Calculated properties

[r2SCAN+SOC] (10-10)-oriented RuB surface (P63/mmc), 4.9 Å thick film: density of states N(E) averaged over approximately EF ± 0.2 eV = 0.533 states/eV per atom
[r2SCAN+SOC] (110)-oriented YIrGe surface (Pnma), 5.4 Å thick film: density of states N(E) averaged over approximately EF ± 0.2 eV = 0.502 states/eV per atom
[GGA-PBEsol] Mn4Fe2PtNi3 (P4mm): density of states N(E) averaged over approximately EF ± 0.2 eV = 1.145 states/eV per atom, spin polarization near EF = 43.97 %, modulus of rigidity (Hill average) = 61.45 GPa, Hill-averaged Young's modulus = 168.0 GPa, elastic stiffness coefficient c11 = 237.6 GPa, elastic stiffness coefficient c12 = 216.1 GPa
[LDA] (001)-oriented NiSeS surface (P213), 5.7 Å thick film: density of states N(E) averaged over approximately EF ± 0.2 eV = 0.408 states/eV per atom